crystal & case & theory & remark & log10(k$_{f}$/s⁻¹) at 300 °C starting from the adsorbed pre-reaction complex & log10(k$_{f}$/s⁻¹) at 400 °C starting from the adsorbed pre-reaction complex \\
\hline
(101) surface of α-cristobalite SiO$_{2}$ with 4.9 Q³ silanols per nm² & reaction O-H* + AsCl3 → O-AsCl2* + HCl (first ligand exchange), lateral cell size 1.63 nm² & transition-state theory on r²SCAN+rVV10 & this method missed its lab check on barriers & 3.9 & 5.0 \\